Li2(N3)Cl (P-4m2) was studied in PBE, where its E_form equals -0.7 eV per atom. Within HSE06, Cu2CoI4 (I-42m) is found to have an E_form of -0.5 eV per atom. RaYMn2O5 (P2221, no. 17) was studied in r2SCAN, where its E_form equals -2.6 eV per atom. Within r²SCAN+U, perovskite Mn2FeSbO6 is found to have an E_form of -1.8 eV per atom. Cs4NiO2Br3 (P-1, no. 2) was studied in r²SCAN+U, where its E_form equals -1.7 eV per atom. Within r2SCAN, bismuthinite (Bi2S3) (Pnma) is found to have an E_form of -0.4 eV per atom. In the lab, it shows a formation enthalpy of -143.1 kJ/mol (bismuthinite). Mn6PtGa (P-6m2, no. 187) was studied in r2SCAN, where its E_form equals -0.3 eV per atom. Within r2SCAN, Cr2Se2Br (Pnma, no. 62) is found to have an E_form of -0.8 eV per atom. Mn2FeTaO6 (R-3, no. 148) was studied in r2SCAN, where its E_form equals -2.3 eV per atom. Within r2SCAN, KPd2F5 (Imma) is found to have an E_form of -1.9 eV per atom. Within r2SCAN, rhombohedral BaBiO3 is found to have an E_form of -2.0 eV per atom. Within r²SCAN+rVV10, Cs2NaP (R3m, no. 160) is found to have an E_form of -0.4 eV per atom. PbLu2Se4 (Cmcm, no. 63) was studied in HSE06+D3, where its E_form equals -1.7 eV per atom. Sr3Ga2F8 (I4/mmm) was studied in r²SCAN+rVV10, where its E_form equals -3.5 eV per atom. Y2GeI2 (P-3m1, no. 164) was studied in r²SCAN+rVV10, where its E_form equals -1.4 eV per atom. Within r²SCAN+U, FeTiBr4 (P2/m, no. 10) is found to have an E_form of -1.2 eV per atom.